Calculated properties

Zr2SnN [#194], (10-12)-oriented surface / GGA-PBEsol / work function 3.58 eV
Au2Cd3In [Pmc21] / G₀W₀@r2SCAN / lifetime of electrons at 2 eV by G0W0 12.9 fs / inelastic mean free path of electrons at 2 eV by G0W0 12.6 nm / inelastic mean free path of electrons at 5 eV by G0W0 2.7 nm / lifetime of holes at 2 eV by G0W0 11.8 fs / inelastic mean free path of holes at 2 eV by G0W0 12.6 nm